Calculated properties

Task: estimate the PBEsol + Boltzmann transport with a constant mean free path result for TaRh₂ in Pnma, orthorhombic (r²SCAN meta-GGA geometry, axes labelled c, a, b from longest to shortest) (remark: the same calculation in r2SCAN missed its lab check).
Answer: apparent carrier density from the size of the mean Hall coefficient at 295 K 0.896 ×10²² cm⁻³ and Hall mobility at 295 K per nm of mean free path 3.00 cm²/(V s)

Q: What does B2GP-PLYP-D3(BJ)//ωB97X-D3(BJ) give for the gas-phase dissociative electron attachment e⁻ + Fe(C4H6)(CO)2 → Fe(CO)2⁻ + 1,3-C4H6 (ligand: butadiene) (remark: not checked against measurements; a ground state's spin is unsure; spin-contaminated)?
A: The thermochemical threshold energy at 0 K is 1.34 eV.

Task: estimate the LAK on r²SCAN geometries result for a Zn atom (bonded to 3 O; to 4 O without the defect; 1.83 Å from the defect) at an O vacancy (charge 0; the missing O was bonded to 1 In and 3 Zn; nearest metals In at 1.5 Å, Zn at 1.8 Å, Zn at 1.9 Å, Zn at 2.6 Å and Zn at 3.0 Å) in amorphous oxide with a metal composition of In:Ga:Zn = 5:1:6 (remark: such values missed their lab check; a learned potential made the glass).
Answer: quadrupole coupling C_Q of ⁶⁷Zn 17.1 MHz

Q: What does rev-vdW-DF2 give for substitutional W at a lattice site 2.3 Å below the stepped Ru(101̄5) surface?
A: The height of W above the clean surface's top atoms is -2.25 Å, the displacement of W from the lattice site is 0.04 Å, the distance from W to the nearest Ru is 2.53 Å, the Bader charge of W is 0.90 e and the largest displacement of a host atom is 0.04 Å.

Task: estimate the harmonic transition-state theory on rev-vdW-DF2 result for SiCl₂OCH(CH₃)₂(ads) → CH₃CH(CH₃)O(ads) + SiCl₂(ads) on C49-TiSi₂(021) (Si termination, a < c < b) (remark: this method missed its lab check on barriers).
Answer: log10 of the forward rate constant in s⁻¹ (200 °C) 8.2, log10 of the forward rate constant in s⁻¹ (300 °C) 9.2, log10 of the forward rate constant in s⁻¹ (400 °C) 9.8 and log10 of the backward rate constant in s⁻¹ (300 °C, per site at unit coverages) 5.0

Q: What does ωB97X-D3(BJ) give for gaseous SnCl(NH2)2 (name: diamidochlorotin)?
A: The Hirshfeld charge on the Sn atom is 0.48 e, the Hirshfeld charge on the Cl atom is -0.24 e, the least positive Hirshfeld charge on one amido ligand is -0.13 e, the most positive Hirshfeld charge on one amido ligand is -0.11 e, the Hirshfeld spin population on the Sn atom is 0.53 and the Hirshfeld spin population on the Cl atom is 0.09.

Q: What does r²SCAN ΔSCF on r²SCAN+rVV10 geometries give for a C atom (bonded to 2 F, and to Si and Co of the surface) of intact adsorbed CF2 on bare CoSi2(111), ending in a Si-Co-Si trilayer (coverage 0.91 per nm²) (remark: its lab check passed, but had no case like this; at best metastable, as a reacted form is lower)?
A: The core-level C 1s binding energy (from the Fermi level, calibrated to one measured line) is 286.55 eV.

Q: What does RPBE//r²SCAN+rVV10 give for the reaction O-AlMe2* + H2O → O-AlMe(OH)* + CH4 (co-reactant's ligand exchange; following O-H* + AlMe3 → O-AlMe2* + CH4; the grafted Al is bonded to one O and one OH of the surface) on OH-covered a-InGaZnO₄ with 6.9 OH nm⁻² (1.16 nm² slab cell) (remark: not checked against measurements; one patch of a glass that a learned potential made; other bonds change too)?
A: The reaction energy (from the separated reactants to the separated products) is -0.28 eV, the reaction energy (from the separated reactants to the adsorbed products, before desorption) is -0.19 eV and the desorption energy of the gaseous product is -0.09 eV.